First-principles data

We ran DFT-r2SCAN on a substitutional Pt impurity at the Zn site in sphalerite ZnTe (1 in 16) and found that its lattice constant a is 6.106 Å, its mean distance from the doped site to its 4 nearest neighbours is 2.620 Å and its change in volume per atom is -0.392 %.
We ran DFT-r2SCAN on a substitutional Pb impurity at the Ti site in Ti2NAs in P63/mmc, hexagonal (1 in 16) and found that its lattice constant a is 3.225 Å, its lattice constant c is 11.92 Å, its mean distance from the doped site to its 3 nearest neighbours is 2.564 Å and its change in volume per atom is 4.695 %.